Calculated properties

formula, space group, theory, heat of formation [eV/atom]
Rb3Np2S7, "Cmmm, No. 65", r²SCAN+rVV10, -1.42